Relaxed structures from a DFT study of Ir on Ga's site in GaN (P63mc)

They can include metastable forms and reference structures, such as a clean host or a free molecule. Learned potentials proposed many of the starting structures, and made any amorphous part.

A periodic cell (Ga149IrN150, charge +2), relaxed in HSE06:
300
Lattice="15.9242 0 0 -7.9621 13.7908 0 0 0 15.534" pbc="T T T"
Ga 6.366 1.84 0.001
Ga 9.556 1.84 0.001
Ga -0.001 12.868 0.001
N -0.001 1.839 1.951
N 3.183 1.839 1.952
N 6.368 1.839 1.963
N 9.555 1.839 1.963
N 12.74 1.839 1.952
N -1.593 4.597 1.951
N 1.591 4.597 1.951
N 4.775 4.598 1.952
N 7.961 4.599 1.953
N 11.147 4.598 1.952
N -3.185 7.355 1.951
N -0.001 7.355 1.951
N 3.184 7.355 1.951
N 6.369 7.355 1.952
N 9.554 7.355 1.952
N -4.778 10.113 1.952
N -1.593 10.112 1.952
N 1.592 10.112 1.952
N 4.777 10.113 1.952
N 7.961 10.113 1.951
N -6.371 12.871 1.952
N -3.187 12.871 1.953
N -0.001 12.87 1.963
N 3.186 12.871 1.953
N 6.369 12.871 1.952
Ga 1.588 0.918 2.583
Ga 4.766 0.916 2.575
Ga 7.961 0.919 2.567
Ga 11.157 0.916 2.575
Ga 14.335 0.918 2.583
Ga -0.001 3.678 2.584
Ga 3.181 3.68 2.582
Ga 6.367 3.688 2.575
Ga 9.556 3.688 2.575
Ga 12.742 3.68 2.582
Ga -1.593 6.435 2.584
Ga 1.591 6.435 2.584
Ga 4.776 6.439 2.583
Ga 7.961 6.442 2.583
Ga 11.147 6.439 2.583
Ga -3.188 9.191 2.583
Ga -0.001 9.19 2.582
Ga 3.187 9.191 2.583
Ga 6.37 9.195 2.584
Ga 9.552 9.195 2.584
Ga -4.784 11.949 2.583
Ga -1.601 11.945 2.575
Ga 1.6 11.945 2.575
Ga 4.782 11.949 2.583
Ga 7.961 11.95 2.584
N 1.591 0.919 4.54
N 4.771 0.916 4.543
N 11.152 0.916 4.543
N 14.332 0.919 4.54
N -0.001 3.678 4.539
N 3.184 3.678 4.54
N 6.369 3.684 4.543
N 9.554 3.684 4.543
N 12.739 3.678 4.54
N -1.593 6.436 4.539
N 1.592 6.436 4.539
N 4.777 6.437 4.54
N 7.961 6.437 4.54
N 11.146 6.437 4.54
N -3.187 9.194 4.54
N -0.001 9.194 4.54
N 3.185 9.194 4.54
N 6.369 9.194 4.539
N 9.553 9.194 4.539
N -1.599 11.949 4.543
N 1.597 11.949 4.543
N -4.779 11.952 4.54
N 4.777 11.952 4.54
N 7.961 11.951 4.539
N 7.961 0.919 4.563
Ga 6.349 1.85 5.101
Ga 9.574 1.85 5.101
Ga -0.001 12.848 5.101
Ga -0.001 1.841 5.17
Ga 3.172 1.843 5.167
Ga 12.751 1.843 5.167
Ga -1.59 4.599 5.172
Ga 1.588 4.599 5.172
Ga 4.767 4.605 5.167
Ga 7.961 4.609 5.169
Ga 11.156 4.605 5.167
Ga -3.184 7.354 5.17
Ga -0.001 7.351 5.172
Ga 3.182 7.354 5.17
Ga 6.368 7.359 5.171
Ga 9.555 7.359 5.171
Ga -4.781 10.11 5.171
Ga -1.595 10.101 5.167
Ga 1.594 10.101 5.167
Ga 4.779 10.11 5.171
Ga 7.961 10.113 5.173
Ga -6.374 12.87 5.171
Ga -3.196 12.865 5.169
Ga 3.194 12.865 5.169
Ga 6.373 12.87 5.171
N -0.001 1.842 7.125
N 3.187 1.843 7.126
N 6.374 1.836 7.135
N 9.549 1.836 7.135
N 12.735 1.843 7.126
N -1.594 4.597 7.127
N 1.592 4.597 7.127
N 4.775 4.592 7.126
N 7.961 4.598 7.13
N 11.148 4.592 7.126
N -3.183 7.353 7.125
N -0.001 7.356 7.127
N 3.181 7.353 7.125
N 6.367 7.354 7.127
N 9.556 7.354 7.127
N -4.776 10.112 7.127
N -1.588 10.114 7.126
N 1.587 10.114 7.126
N 4.775 10.112 7.127
N 7.961 10.113 7.127
N -6.371 12.874 7.127
N -3.187 12.871 7.13
N -0.001 12.877 7.135
N 3.185 12.871 7.13
N 6.369 12.874 7.127
Ir 7.961 0.919 7.679
Ga 1.58 0.917 7.766
Ga 4.709 0.887 7.795
Ga 11.213 0.887 7.795
Ga 14.342 0.917 7.766
Ga -0.001 3.68 7.766
Ga 3.175 3.683 7.771
Ga 12.748 3.683 7.771
Ga 6.363 3.752 7.795
Ga 9.56 3.752 7.795
Ga -1.591 6.434 7.766
Ga 1.589 6.434 7.766
Ga 4.773 6.446 7.766
Ga 11.15 6.446 7.766
Ga 7.961 6.458 7.768
Ga -3.193 9.185 7.766
Ga -0.001 9.183 7.771
Ga 3.192 9.185 7.766
Ga 6.371 9.195 7.765
Ga 9.552 9.195 7.765
Ga -4.797 11.941 7.768
Ga -1.654 11.91 7.795
Ga 1.653 11.91 7.795
Ga 4.796 11.941 7.768
Ga 7.961 11.95 7.765
N 7.961 0.919 9.646
N 1.592 0.919 9.716
N 4.771 0.916 9.724
N 11.151 0.916 9.724
N 14.331 0.919 9.716
N -0.001 3.677 9.717
N 3.185 3.677 9.72
N 6.369 3.684 9.724
N 9.553 3.684 9.724
N 12.738 3.677 9.72
N -1.593 6.436 9.717
N 1.592 6.436 9.717
N 4.777 6.436 9.716
N 7.961 6.435 9.718
N 11.146 6.436 9.716
N -3.186 9.194 9.716
N -0.001 9.195 9.72
N 3.185 9.194 9.716
N 6.369 9.194 9.716
N 9.554 9.194 9.716
N -1.599 11.949 9.724
N 1.597 11.949 9.724
N -4.778 11.952 9.718
N 4.776 11.952 9.718
N 7.961 11.952 9.716
Ga -0.001 1.841 10.357
Ga 3.167 1.845 10.367
Ga 12.756 1.845 10.367
Ga 6.328 1.862 10.365
Ga 9.595 1.862 10.365
Ga -1.589 4.599 10.358
Ga 1.587 4.599 10.358
Ga 4.763 4.609 10.367
Ga 7.961 4.611 10.375
Ga 11.16 4.609 10.367
Ga -3.184 7.354 10.357
Ga -0.001 7.35 10.358
Ga 3.182 7.354 10.357
Ga 6.368 7.359 10.358
Ga 9.555 7.359 10.358
Ga -4.781 10.11 10.358
Ga -1.596 10.096 10.367
Ga 1.595 10.096 10.367
Ga 4.78 10.11 10.358
Ga 7.961 10.113 10.356
Ga -0.001 12.824 10.365
Ga -6.374 12.87 10.358
Ga -3.198 12.864 10.375
Ga 3.197 12.864 10.375
Ga 6.373 12.87 10.358
N -0.001 1.839 12.307
N 3.186 1.839 12.311
N 6.376 1.835 12.297
N 9.547 1.835 12.297
N 12.737 1.839 12.311
N -1.593 4.597 12.307
N 1.592 4.597 12.307
N 4.777 4.596 12.311
N 7.961 4.597 12.314
N 11.146 4.596 12.311
N -3.186 7.355 12.307
N -0.001 7.355 12.307
N 3.184 7.355 12.307
N 6.369 7.355 12.307
N 9.554 7.355 12.307
N -4.777 10.113 12.307
N -1.592 10.114 12.311
N 1.591 10.114 12.311
N 4.776 10.113 12.307
N 7.961 10.113 12.306
N -6.37 12.872 12.307
N -3.185 12.871 12.314
N -0.001 12.879 12.297
N 3.184 12.871 12.314
N 6.369 12.872 12.307
Ga 1.589 0.918 12.947
Ga 14.334 0.918 12.947
Ga -0.001 3.678 12.945
Ga 3.181 3.68 12.949
Ga 12.742 3.68 12.949
Ga -1.593 6.436 12.945
Ga 1.591 6.436 12.945
Ga 4.776 6.439 12.947
Ga 7.961 6.443 12.949
Ga 11.146 6.439 12.947
Ga -3.188 9.192 12.947
Ga -0.001 9.19 12.949
Ga 3.187 9.192 12.947
Ga 6.37 9.194 12.945
Ga 9.553 9.194 12.945
Ga -4.784 11.949 12.949
Ga 4.782 11.949 12.949
Ga 7.961 11.951 12.945
Ga 4.772 0.918 12.95
Ga 7.961 0.919 12.955
Ga 11.151 0.918 12.95
Ga 6.368 3.683 12.95
Ga 9.555 3.683 12.95
Ga -1.597 11.949 12.95
Ga 1.596 11.949 12.95
N 1.592 0.919 14.898
N 4.779 0.921 14.899
N 7.961 0.919 14.902
N 11.144 0.921 14.899
N 14.331 0.919 14.898
N -0.001 3.677 14.896
N 3.184 3.678 14.898
N 6.369 3.675 14.899
N 9.554 3.675 14.899
N 12.739 3.678 14.898
N -1.593 6.436 14.896
N 1.592 6.436 14.896
N 4.777 6.436 14.898
N 7.961 6.436 14.898
N 11.146 6.436 14.898
N -3.186 9.194 14.898
N -0.001 9.194 14.898
N 3.184 9.194 14.898
N 6.369 9.194 14.896
N 9.554 9.194 14.896
N -4.778 11.952 14.898
N -1.591 11.953 14.899
N 1.59 11.953 14.899
N 4.777 11.952 14.898
N 7.961 11.952 14.896
Ga -0.001 1.84 15.532
Ga 3.18 1.84 15.531
Ga 12.743 1.84 15.531
Ga -1.591 4.598 15.532
Ga 1.59 4.598 15.532
Ga 4.773 4.6 15.531
Ga 7.961 4.6 15.53
Ga 11.15 4.6 15.531
Ga -3.185 7.355 15.532
Ga -0.001 7.353 15.532
Ga 3.183 7.355 15.532
Ga 6.368 7.357 15.532
Ga 9.554 7.357 15.532
Ga -4.779 10.112 15.532
Ga -1.594 10.109 15.531
Ga 1.592 10.109 15.531
Ga 4.778 10.112 15.532
Ga 7.961 10.113 15.531
Ga -6.372 12.871 15.532
Ga -3.189 12.87 15.53
Ga 3.187 12.87 15.53
Ga 6.371 12.871 15.532

A periodic cell (Ga149IrN150, charge +1, net moment 1 μB), relaxed in HSE06:
300
Lattice="15.9242 0 0 -7.9621 13.7908 0 0 0 15.534" pbc="T T T"
Ga -0.001 1.84 -0.001
Ga 3.184 1.84 -0.001
Ga 6.371 1.839 0.006
Ga 9.552 1.839 0.005
Ga 12.739 1.84 -0.001
Ga -1.592 4.597 0
Ga 1.591 4.597 0
Ga -3.185 7.354 0
Ga -0.001 7.352 0.001
Ga 3.184 7.354 0
Ga 6.369 7.358 -0.001
Ga 9.554 7.358 -0.001
Ga -4.779 10.114 0.001
Ga -1.594 10.11 0
Ga 1.592 10.11 0
Ga 4.777 10.114 0.001
Ga 7.961 10.116 0
Ga -6.371 12.873 0.001
Ga -3.186 12.872 -0.001
Ga -0.001 12.87 0.005
Ga 3.185 12.872 -0.001
Ga 6.369 12.873 0.001
N 7.961 4.603 1.948
N -0.001 1.84 1.953
N 3.186 1.84 1.954
N 6.374 1.839 1.967
N 9.549 1.839 1.967
N 12.737 1.84 1.954
N -1.593 4.597 1.953
N 1.592 4.597 1.953
N 4.776 4.599 1.95
N 11.147 4.599 1.95
N -3.185 7.355 1.953
N -0.001 7.354 1.954
N 3.184 7.355 1.953
N 6.368 7.359 1.952
N 9.554 7.359 1.952
N -4.778 10.116 1.954
N -1.593 10.111 1.954
N 1.592 10.111 1.954
N 4.776 10.116 1.954
N 7.961 10.117 1.953
N -6.37 12.874 1.954
N -3.185 12.873 1.955
N -0.001 12.871 1.966
N 3.183 12.873 1.955
N 6.368 12.874 1.954
Ga 1.591 0.921 2.587
Ga 4.773 0.919 2.586
Ga 7.962 0.915 2.596
Ga 11.15 0.919 2.586
Ga 14.332 0.921 2.587
Ga -0.001 3.679 2.587
Ga 3.184 3.68 2.586
Ga 6.37 3.689 2.579
Ga 9.553 3.689 2.578
Ga 12.739 3.68 2.586
Ga -1.593 6.435 2.588
Ga 1.592 6.435 2.588
Ga 4.777 6.439 2.585
Ga 7.961 6.444 2.585
Ga 11.146 6.44 2.585
Ga -3.188 9.192 2.586
Ga -0.001 9.19 2.588
Ga 3.187 9.192 2.586
Ga 6.369 9.198 2.587
Ga 9.553 9.198 2.587
Ga -1.599 11.945 2.583
Ga 1.598 11.946 2.583
Ga -4.78 11.953 2.588
Ga 4.778 11.953 2.588
Ga 7.961 11.954 2.588
N 1.593 0.922 4.542
N 4.778 0.922 4.548
N 11.145 0.922 4.548
N 14.33 0.923 4.542
N 0 3.679 4.542
N 3.187 3.68 4.542
N 6.372 3.694 4.536
N 9.552 3.695 4.535
N 12.736 3.68 4.541
N -1.594 6.435 4.542
N 1.593 6.435 4.542
N 4.779 6.441 4.539
N 7.961 6.447 4.539
N 11.144 6.441 4.539
N -3.19 9.192 4.54
N -0.001 9.191 4.543
N 3.188 9.192 4.54
N 6.369 9.201 4.541
N 9.553 9.201 4.541
N -1.602 11.941 4.541
N 1.599 11.942 4.542
N -4.777 11.956 4.544
N 4.774 11.957 4.544
N 7.961 11.957 4.542
N 7.962 0.909 4.595
Ga 6.355 1.865 5.14
Ga 9.57 1.867 5.141
Ga -0.002 12.823 5.149
Ga 0 1.842 5.175
Ga 3.179 1.844 5.174
Ga 12.744 1.845 5.174
Ga -1.592 4.598 5.176
Ga 1.591 4.598 5.176
Ga 4.773 4.608 5.173
Ga 7.962 4.617 5.173
Ga 11.151 4.609 5.173
Ga -3.186 7.354 5.175
Ga -0.001 7.35 5.177
Ga 3.185 7.354 5.175
Ga 6.368 7.365 5.175
Ga 9.555 7.365 5.175
Ga -4.779 10.115 5.177
Ga -1.598 10.098 5.176
Ga 1.596 10.098 5.176
Ga 4.776 10.116 5.177
Ga 7.961 10.119 5.177
Ga -6.372 12.874 5.176
Ga -3.187 12.87 5.178
Ga 3.185 12.871 5.178
Ga 6.369 12.875 5.176
N 0 1.841 7.13
N 3.194 1.843 7.13
N 12.731 1.844 7.13
N 6.37 1.906 7.126
N 9.559 1.916 7.126
N -1.593 4.594 7.13
N 1.593 4.594 7.13
N 4.773 4.608 7.128
N 7.962 4.629 7.128
N 11.152 4.611 7.128
N -3.185 7.35 7.128
N 0 7.346 7.131
N 3.184 7.35 7.129
N 6.365 7.367 7.13
N 9.557 7.367 7.13
N -4.776 10.119 7.131
N -1.602 10.083 7.13
N 1.599 10.085 7.13
N 4.773 10.119 7.131
N 7.961 10.121 7.13
N -0.007 12.73 7.141
N -6.369 12.877 7.13
N -3.176 12.874 7.135
N 3.172 12.877 7.135
N 6.366 12.877 7.13
Ir 7.965 0.852 7.655
Ga 1.591 0.922 7.768
Ga 4.761 0.914 7.779
Ga 11.164 0.918 7.779
Ga 14.333 0.922 7.768
Ga 0 3.679 7.767
Ga 3.185 3.684 7.769
Ga 6.374 3.745 7.784
Ga 9.552 3.749 7.785
Ga 12.739 3.685 7.769
Ga -1.593 6.432 7.768
Ga 1.592 6.431 7.768
Ga 4.776 6.447 7.769
Ga 11.147 6.448 7.769
Ga 7.961 6.467 7.769
Ga -3.197 9.178 7.771
Ga -0.001 9.178 7.771
Ga 3.195 9.179 7.77
Ga 6.369 9.205 7.768
Ga 9.553 9.205 7.768
Ga -1.642 11.889 7.798
Ga 1.637 11.891 7.797
Ga -4.785 11.954 7.769
Ga 4.782 11.955 7.769
Ga 7.961 11.958 7.767
N 1.594 0.921 9.719
N 4.779 0.917 9.719
N 7.963 0.885 9.66
N 11.145 0.918 9.719
N 14.33 0.921 9.719
N 0 3.677 9.72
N 3.188 3.678 9.721
N 6.374 3.685 9.724
N 9.55 3.686 9.724
N 12.736 3.678 9.721
N -1.595 6.433 9.72
N 1.594 6.433 9.72
N 4.78 6.436 9.721
N 7.961 6.442 9.721
N 11.143 6.437 9.721
N -3.19 9.189 9.723
N -0.001 9.188 9.723
N 3.188 9.189 9.722
N 6.369 9.198 9.72
N 9.553 9.198 9.72
N -1.603 11.934 9.733
N 1.601 11.935 9.733
N -4.778 11.954 9.721
N 4.775 11.954 9.72
N 7.961 11.956 9.719
Ga 6.357 1.848 10.343
Ga 9.567 1.85 10.343
Ga 0 1.84 10.357
Ga 3.18 1.842 10.36
Ga 12.743 1.842 10.36
Ga -1.592 4.596 10.358
Ga 1.591 4.596 10.358
Ga 4.773 4.602 10.363
Ga 7.962 4.611 10.369
Ga 11.151 4.603 10.364
Ga -0.001 7.347 10.359
Ga -3.187 7.351 10.36
Ga 3.185 7.351 10.36
Ga 6.368 7.362 10.359
Ga 9.554 7.362 10.359
Ga -4.78 10.114 10.359
Ga -1.597 10.092 10.37
Ga 1.595 10.092 10.369
Ga 4.778 10.114 10.359
Ga 7.961 10.117 10.358
Ga -0.002 12.827 10.359
Ga -6.372 12.873 10.358
Ga -3.191 12.867 10.368
Ga 3.189 12.868 10.367
Ga 6.37 12.873 10.358
N -0.001 1.838 12.309
N 3.188 1.838 12.31
N 6.378 1.834 12.292
N 9.545 1.834 12.292
N 12.735 1.838 12.31
N -1.594 4.595 12.309
N 1.593 4.595 12.309
N 4.779 4.595 12.312
N 7.961 4.599 12.314
N 11.145 4.595 12.312
N -3.186 7.353 12.311
N -0.001 7.352 12.31
N 3.185 7.353 12.311
N 6.369 7.357 12.31
N 9.554 7.357 12.31
N -4.777 10.115 12.311
N -1.593 10.109 12.317
N 1.591 10.109 12.317
N 4.776 10.115 12.311
N 7.961 10.116 12.309
N -6.37 12.873 12.309
N -3.184 12.871 12.314
N -0.001 12.871 12.303
N 3.183 12.872 12.314
N 6.368 12.873 12.309
Ga 1.592 0.919 12.946
Ga 4.779 0.919 12.945
Ga 7.962 0.916 12.95
Ga 11.144 0.919 12.945
Ga 14.331 0.92 12.947
Ga -0.001 3.677 12.946
Ga 3.184 3.678 12.947
Ga 6.37 3.677 12.945
Ga 9.553 3.677 12.945
Ga 12.74 3.678 12.947
Ga -1.593 6.434 12.947
Ga 1.592 6.433 12.947
Ga 4.778 6.437 12.947
Ga 7.961 6.442 12.948
Ga 11.145 6.437 12.948
Ga -3.189 9.191 12.95
Ga 3.187 9.191 12.95
Ga 6.369 9.197 12.946
Ga 9.553 9.196 12.947
Ga -1.595 11.947 12.95
Ga 1.594 11.948 12.95
Ga -4.781 11.952 12.949
Ga 4.779 11.952 12.949
Ga 7.961 11.954 12.946
Ga -0.001 9.187 12.952
N 1.593 0.921 14.899
N 4.781 0.921 14.899
N 7.962 0.918 14.901
N 11.142 0.922 14.899
N 14.33 0.921 14.899
N -0.001 3.678 14.898
N 3.185 3.677 14.899
N 6.37 3.674 14.898
N 9.553 3.674 14.898
N 12.738 3.677 14.899
N -1.593 6.435 14.899
N 1.592 6.435 14.899
N 4.778 6.436 14.899
N 7.961 6.438 14.898
N 11.145 6.436 14.899
N -3.187 9.194 14.901
N -0.001 9.192 14.902
N 3.185 9.194 14.901
N 6.369 9.196 14.899
N 9.553 9.196 14.899
N -4.778 11.954 14.9
N -1.591 11.952 14.902
N 1.59 11.952 14.902
N 4.776 11.954 14.9
N 7.961 11.954 14.899
Ga 4.776 4.598 15.531
Ga 7.961 4.6 15.528
Ga 11.147 4.598 15.531

A periodic cell (Ga149IrN150, net moment 2 μB), relaxed in HSE06:
300
Lattice="15.9242 0 0 -7.9621 13.7908 0 0 0 15.534" pbc="T T T"
Ga 6.383 1.843 0.002
Ga 9.539 1.843 0.002
Ga 3.238 1.856 0.012
Ga 12.685 1.856 0.012
Ga 4.784 4.606 -0.001
Ga 7.961 4.603 0
Ga 11.139 4.606 -0.001
Ga -3.19 7.363 0.001
Ga 3.189 7.363 0.001
Ga 6.371 7.359 0
Ga 9.551 7.359 0
Ga -4.773 10.106 0.002
Ga -1.592 10.113 -0.001
Ga 1.591 10.113 -0.001
Ga 4.772 10.106 0.002
Ga 7.961 10.114 0
Ga -6.355 12.846 0.012
Ga 6.353 12.846 0.012
Ga -3.181 12.871 -0.001
Ga -0.001 12.872 -0.001
Ga 3.18 12.871 -0.001
N 0 1.813 1.947
N 3.196 1.841 1.96
N 6.373 1.841 1.956
N 9.55 1.841 1.956
N 12.727 1.841 1.96
N -1.598 4.597 1.951
N 1.596 4.597 1.951
N 4.778 4.599 1.954
N 7.961 4.6 1.954
N 11.144 4.599 1.954
N -3.187 7.355 1.955
N -0.001 7.354 1.951
N 3.185 7.355 1.955
N 6.37 7.356 1.954
N 9.553 7.356 1.954
N -4.776 10.109 1.956
N -1.593 10.112 1.953
N 1.592 10.112 1.953
N 4.775 10.109 1.956
N 7.961 10.113 1.954
N -6.364 12.859 1.96
N -3.183 12.871 1.955
N -0.001 12.872 1.954
N 3.182 12.871 1.955
N 6.363 12.859 1.96
Ga 1.61 0.905 2.583
Ga 4.785 0.917 2.594
Ga 7.961 0.919 2.592
Ga 11.138 0.917 2.594
Ga 14.313 0.905 2.583
Ga -0.001 3.68 2.566
Ga 3.186 3.679 2.591
Ga 6.37 3.68 2.59
Ga 9.553 3.68 2.59
Ga 12.737 3.679 2.591
Ga -1.593 6.436 2.587
Ga 1.592 6.436 2.587
Ga 4.778 6.437 2.589
Ga 7.961 6.437 2.59
Ga 11.145 6.437 2.589
Ga -3.184 9.192 2.591
Ga -0.001 9.192 2.587
Ga 3.182 9.192 2.591
Ga 6.369 9.194 2.59
Ga 9.554 9.194 2.59
Ga -4.771 11.945 2.593
Ga 4.769 11.945 2.593
Ga 7.961 11.95 2.594
Ga -1.591 11.951 2.589
Ga 1.59 11.951 2.589
N 1.593 0.918 4.538
N 4.779 0.918 4.546
N 7.961 0.919 4.545
N 11.144 0.918 4.546
N 14.33 0.918 4.538
N -0.001 3.67 4.526
N 3.185 3.677 4.544
N 6.369 3.678 4.543
N 9.553 3.678 4.543
N 12.738 3.677 4.544
N -1.592 6.434 4.541
N 1.591 6.434 4.541
N 4.777 6.436 4.542
N 7.961 6.437 4.543
N 11.146 6.436 4.542
N -3.185 9.193 4.544
N -0.001 9.193 4.541
N 3.183 9.193 4.544
N 6.369 9.194 4.543
N 9.554 9.194 4.543
N -4.776 11.951 4.546
N -1.592 11.951 4.542
N 1.591 11.951 4.542
N 4.775 11.951 4.546
N 7.961 11.952 4.546
Ga -0.001 1.836 5.176
Ga 3.185 1.838 5.178
Ga 6.37 1.84 5.179
Ga 9.553 1.84 5.179
Ga 12.738 1.838 5.178
Ga -1.59 4.594 5.173
Ga 1.589 4.594 5.173
Ga 4.777 4.598 5.178
Ga 7.961 4.598 5.178
Ga 11.145 4.598 5.178
Ga -3.185 7.354 5.177
Ga -0.001 7.355 5.176
Ga 3.184 7.354 5.177
Ga 6.369 7.356 5.178
Ga 9.554 7.356 5.178
Ga -4.777 10.112 5.18
Ga -1.592 10.112 5.178
Ga 1.591 10.112 5.178
Ga 4.776 10.112 5.18
Ga 7.961 10.113 5.18
Ga -6.369 12.87 5.18
Ga -3.183 12.87 5.18
Ga -0.001 12.871 5.179
Ga 3.182 12.87 5.18
Ga 6.368 12.87 5.179
N -0.001 1.838 7.13
N 3.183 1.838 7.132
N 6.369 1.84 7.132
N 9.553 1.84 7.132
N 12.74 1.838 7.132
N -1.59 4.595 7.128
N 1.589 4.595 7.128
N 4.777 4.598 7.13
N 7.961 4.599 7.131
N 11.146 4.598 7.13
N -3.185 7.355 7.13
N -0.001 7.356 7.128
N 3.184 7.355 7.13
N 6.369 7.356 7.131
N 9.554 7.356 7.131
N -4.778 10.113 7.132
N -1.593 10.114 7.131
N 1.591 10.114 7.131
N 4.776 10.114 7.132
N 7.961 10.114 7.132
N -6.37 12.874 7.134
N -3.184 12.871 7.132
N -0.001 12.872 7.132
N 3.183 12.871 7.132
N 6.369 12.874 7.134
Ga 1.59 0.921 7.772
Ga 4.778 0.919 7.765
Ga 7.961 0.92 7.767
Ga 11.145 0.919 7.765
Ga 14.333 0.921 7.772
Ga -0.001 3.675 7.771
Ga 3.185 3.679 7.762
Ga 6.369 3.679 7.766
Ga 9.553 3.679 7.766
Ga 12.738 3.679 7.762
Ga -1.592 6.436 7.763
Ga 1.591 6.436 7.763
Ga 4.777 6.437 7.766
Ga 7.961 6.437 7.767
Ga 11.146 6.437 7.766
Ga -3.185 9.194 7.766
Ga -0.001 9.194 7.766
Ga 3.183 9.194 7.766
Ga 6.369 9.195 7.767
Ga 9.554 9.195 7.767
Ga -4.777 11.952 7.767
Ga -1.592 11.952 7.768
Ga 1.591 11.952 7.768
Ga 4.775 11.952 7.767
Ga 7.961 11.953 7.767
N 1.589 0.923 9.731
N 4.779 0.92 9.718
N 7.961 0.92 9.719
N 11.144 0.92 9.718
N 14.333 0.923 9.731
N -0.001 3.674 9.729
N 3.187 3.68 9.714
N 6.37 3.68 9.719
N 9.553 3.68 9.719
N 12.736 3.68 9.714
N -1.593 6.438 9.715
N 1.592 6.438 9.715
N 4.777 6.438 9.718
N 7.961 6.438 9.72
N 11.145 6.438 9.718
N -3.185 9.195 9.718
N -0.001 9.195 9.719
N 3.184 9.195 9.718
N 6.369 9.196 9.72
N 9.553 9.196 9.72
N -4.777 11.953 9.72
N -1.593 11.953 9.721
N 1.591 11.953 9.721
N 4.776 11.953 9.72
N 7.961 11.954 9.72
Ga -1.598 4.601 10.35
Ga 1.597 4.601 10.35
Ga -0.001 1.839 10.378
Ga 3.19 1.844 10.35
Ga 6.371 1.841 10.354
Ga 9.552 1.841 10.354
Ga 12.732 1.844 10.35
Ga 4.778 4.6 10.354
Ga 7.961 4.599 10.355
Ga 11.144 4.6 10.354
Ga -3.186 7.357 10.353
Ga -0.001 7.356 10.354
Ga 3.184 7.357 10.353
Ga 6.369 7.357 10.355
Ga 9.554 7.357 10.355
Ga -4.777 10.114 10.355
Ga -1.593 10.114 10.356
Ga 1.591 10.114 10.356
Ga 4.776 10.114 10.355
Ga 7.961 10.115 10.357
Ga -6.369 12.869 10.355
Ga -3.185 12.873 10.357
Ga -0.001 12.872 10.356
Ga 3.183 12.873 10.357
Ga 6.368 12.869 10.355
N 3.199 1.847 12.3
N 6.373 1.843 12.306
N 9.55 1.843 12.306
N 12.724 1.847 12.3
N -1.604 4.605 12.297
N 1.603 4.605 12.297
N 4.781 4.602 12.307
N 7.961 4.601 12.308
N 11.142 4.602 12.307
N -3.188 7.359 12.305
N -0.001 7.356 12.307
N 3.187 7.359 12.305
N 6.37 7.359 12.308
N 9.553 7.359 12.308
N -4.777 10.113 12.307
N -1.593 10.114 12.308
N 1.592 10.114 12.308
N 4.776 10.113 12.307
N 7.961 10.117 12.31
N -6.367 12.867 12.308
N -3.184 12.874 12.31
N -0.001 12.873 12.309
N 3.183 12.874 12.31
N 6.366 12.867 12.308
N -0.001 1.838 12.364
Ga 1.627 0.911 12.937
Ga 4.787 0.922 12.946
Ga 7.961 0.921 12.944
Ga 11.136 0.922 12.946
Ga 14.295 0.911 12.937
Ga -0.001 3.714 12.936
Ga 3.189 3.683 12.943
Ga 6.371 3.681 12.944
Ga 9.552 3.681 12.944
Ga 12.734 3.683 12.943
Ga -1.597 6.442 12.945
Ga 1.595 6.442 12.945
Ga 4.778 6.44 12.943
Ga 7.961 6.439 12.944
Ga 11.145 6.44 12.943
Ga -3.185 9.195 12.944
Ga -0.001 9.195 12.945
Ga 3.184 9.195 12.944
Ga 6.369 9.197 12.945
Ga 9.554 9.197 12.945
Ga -4.773 11.948 12.948
Ga 4.772 11.948 12.948
Ga -1.592 11.953 12.946
Ga 1.591 11.953 12.946
Ga 7.961 11.956 12.948
N 1.74 0.862 14.889
N 4.81 0.919 14.897
N 7.961 0.919 14.896
N 11.113 0.919 14.897
N 14.183 0.862 14.889
N 3.194 3.687 14.896
N 6.373 3.682 14.898
N 9.55 3.682 14.898
N 12.728 3.687 14.896
N -0.001 3.811 14.863
N 4.781 6.442 14.897
N 7.961 6.44 14.897
N 11.142 6.442 14.897
N -1.605 6.458 14.896
N 1.603 6.458 14.896
N -3.184 9.195 14.897
N -0.001 9.196 14.897
N 3.183 9.195 14.897
N 6.369 9.196 14.899
N 9.553 9.196 14.899
N -4.763 11.933 14.899
N 4.761 11.933 14.899
N -1.59 11.951 14.898
N 1.589 11.951 14.898
N 7.961 11.956 14.9
Ir -0.001 1.771 15.463
Ga -1.606 4.616 15.531
Ga 1.605 4.616 15.531
Ga -0.001 7.356 15.529
